Calculated properties

| Compound | Space group | Theory | Remark | Formation energy [eV per atom] |
|---|---|---|---|---|
| LuCuOS | R-3m, rhombohedral | optB88-vdW | doubtful: it includes the strain energy of another functional's geometry | -2.2 |